Calculated properties

Rb2CaI2Br2 in I4/mmm by r2SCAN+rVV10 -> ⟨q_Bader⟩(Rb) 0.86 e, ⟨q_Bader⟩(Ca) 1.53 e, ⟨q_Bader⟩(I) -0.81 e, ⟨q_Bader⟩(Br) -0.82 e
CrSn(SO4)2 in C2/m by r2SCAN+U -> ⟨q_Bader⟩(Cr) 1.61 e, ⟨q_Bader⟩(Sn) 1.63 e, ⟨q_Bader⟩(S) 4.06 e, ⟨q_Bader⟩(O) -1.42 e
RbBeCl3 in Cmc2_1 by r2SCAN+rVV10 -> ⟨q_Bader⟩(Rb) 0.88 e, ⟨q_Bader⟩(Be) 1.72 e, ⟨q_Bader⟩(Cl) -0.87 e
In(SO4)(OH) in C2/c by r²SCAN -> ⟨q_Bader⟩(In) 2.15 e, ⟨q_Bader⟩(H) 0.63 e, ⟨q_Bader⟩(S) 4.13 e, ⟨q_Bader⟩(O) -1.38 e
YbCu4Ag in F-43m by r²SCAN -> ⟨q_Bader⟩(Yb) 1.39 e, ⟨q_Bader⟩(Cu) -0.26 e, ⟨q_Bader⟩(Ag) -0.36 e
Er(ClO4)3·H2O in P-1 by r²SCAN -> ⟨q_Bader⟩(Er) 2.39 e, ⟨q_Bader⟩(H) 0.65 e, ⟨q_Bader⟩(Cl) 3.46 e, ⟨q_Bader⟩(O) -1.08 e
SrAs3 in C2/m by r2SCAN+rVV10 -> ⟨q_Bader⟩(Sr) 1.44 e, ⟨q_Bader⟩(As) -0.48 e
Zr2MoAl3 in R-3m by r²SCAN -> ⟨q_Bader⟩(Zr) 1.21 e, ⟨q_Bader⟩(Mo) -2.32 e, ⟨q_Bader⟩(Al) -0.03 e